First-principles data

Crystal & Symmetry & System & Functional & Remark & Result \\
\hline
L12 Pt$_{3}$Ag(311) slab & - & 7.1 Å thick film & HSE & doubtful & DOS near E$_{F}$ (about ±0.2 eV) 0.714 states/eV per atom \\
Hf3Zr2S2Se8 & Cm & - & r2SCAN+D3(BJ) & - & calculated smallest valence-to-conduction band gap at the same k-point 0.975 eV \\
CoRhZnB & P2$_{1}$, monoclinic & - & r²SCAN & - & DOS near E$_{F}$ (about ±0.4 eV) 0.561 states/eV per atom; energy of mixing ΔE$_{mix}$ (reference states: Rh$_{2}$ZnB and Co$_{2}$ZnB, both in space group Cmcm) 41.50 meV/atom \\
Pb$_{3}$SnSe$_{4}$ & P-1, triclinic & Sn$_\text{Se}^{×}$ (next to 5 Pb and 1 Sn), 32-atom simulation cell & r²SCAN & - & mean radial displacement of the defect's first coordination shell (positive outward) -0.008 Å; maximum host-atom displacement Δr$_{max}$ 0.184 Å \\
Fe$_{8}$Ga(110) slab & I4/mmm, tetragonal & 6.0 Å thick film & PBEsol+DMFT & - & calculated VBM–CBM gap 0.00 eV \\
CuGeSiP$_{3}$(010) slab & Cm, monoclinic & 7.5 Å thick film & r²SCAN & - & VBM depth below vacuum 5.27 eV \\
LaFeSi$_{2}$ & P2$_{1}$/m, monoclinic & - & BEEF-vdW & - & DOS near E$_{F}$ (about ±0.4 eV) 0.594 states/eV per atom \\
Cd$_{4}$HgS$_{5}$(010) slab & Imm2, orthorhombic & 10.3 Å thick film & WC & - & electron affinity 4.42 eV \\
Sr$_{2}$Ir$_{2}$Sn & C2/c, monoclinic & - & PET-OMAD-S (machine-learned potential) & - & formation enthalpy -0.45 eV/atom \\
CaAuMgZnGa & C2, monoclinic & - & r²SCAN & - & bulk elastic modulus 60 GPa \\
GaAlN$_{2}$(010) slab & Cm, monoclinic & 6.3 Å thick film & r²SCAN & - & electron affinity 3.32 eV \\
GaAl$_{3}$N$_{2}$As$_{2}$ & P1, triclinic & - & r²SCAN & - & DOS near E$_{F}$ (about ±0.4 eV) 0.041 states/eV per atom \\
NaCu$_{3}$ZrSe$_{2}$S$_{2}$ & Cmm2, orthorhombic & - & mBJ & - & orientationally averaged effective hole mass (harmonic average) 1.143 m₀ \\
Ni$_{8}$Si & I4/mmm, tetragonal & - & GGA-PBEsol & - & DOS near E$_{F}$ (about ±0.4 eV) 1.359 states/eV per atom; electron spin polarization in an energy window around E$_{F}$ -27.24 %; maximum site-projected spin moment 0.312 μB \\
PtPdAgB & R3m, rhombohedral & - & r2SCAN+D3(BJ) & - & DOS near E$_{F}$ (about ±0.4 eV) 0.220 states/eV per atom \\
CdMn$_{2}$Br$_{6}$ & C2/m, monoclinic & two-dimensional crystal, 1-layer & r2SCAN+rVV10 & - & VBM depth below vacuum 6.61 eV \\
NiAlP(110) slab & F-43m, cubic & 11.5 Å thick film & HSE & - & WF 4.28 eV \\
NbInS2 & - & (11-20) film, about 8 Å thick, with Ta for the outermost Nb & vdW-DF3-opt1 & - & WF 4.32 eV \\
HfTa$_{5}$Mo$_{6}$ & Immm, orthorhombic & - & r2SCAN+SOC & - & DOS near E$_{F}$ (about ±0.4 eV) 0.893 states/eV per atom \\
Ti$_{4}$Co$_{7}$Ge$_{6}$ & Im-3m, cubic & - & r²SCAN & - & lattice parameter a 7.591 Å \\
CdZn$_{3}$S$_{4}$(010) slab & Cm, monoclinic & 7.7 Å thick film & LDA & - & VBM depth below vacuum 6.21 eV \\
Mg$_{2}$Cd$_{2}$HgSeTe$_{4}$ & Cm, monoclinic & - & MACE-MPA-0+D3(BJ) (machine-learned potential) & - & transverse elastic wave velocity in the polycrystal 1.502 km/s; θ$_{D}$ from elastic constants 156.7 K \\
PdAu$_{3}$ & Pmm2, orthorhombic & V$_\text{Au}^{×}$ (site 1 of 3), 32-atom simulation cell & GGA-PBEsol & - & DOS near E$_{F}$ (about ±0.4 eV) 0.397 states/eV per atom \\
RuO$_{2}$ (ruthenium dioxide) & Pa-3, cubic & Cu$_\text{Ru}$, 1/8 substitution & SG4 & - & DOS near E$_{F}$ (about ±0.4 eV) 0.582 states/eV per atom \\
LiFeO$_{3}$ & R-3, rhombohedral & - & LAK & - & maximum site-projected spin moment 2.608 μB \\
A15 Mo$_{3}$Ir & - & Sc$_\text{Ir}$, 1/8 substitution & r²SCAN & - & substitution energy 1.05 eV \\
MoPt$_{5}$ & - & thin (010)-oriented layer, thickness t ≈ 12 Å & v2-sregTM & - & WF 5.23 eV \\
GdOs2Si2 & I4/mmm & Mo substituting for Os, 1 in 10 & r²SCAN & - & substitution energy 1.20 eV \\
ZrMoO4 & Cmmm & (100) surface, 10.0 Å film & HISS & - & maximum site-projected spin moment 1.580 μB \\
LiNi$_{2}$P$_{2}$ & I4/mmm, tetragonal & V$_\text{P}^{×}$, 25-atom simulation cell & HSEsol & - & DOS near E$_{F}$ (about ±0.4 eV) 0.379 states/eV per atom \\
Sr2CaIn2As4 & C2/m & - & MACE-MPA-0 (machine-learned potential) & - & bulk elastic modulus 36 GPa \\
LaYBiTe(11-20) slab & R3m, rhombohedral & 6.7 Å thick film & GGA-PBEsol & - & DOS near E$_{F}$ (about ±0.2 eV) 0.539 states/eV per atom \\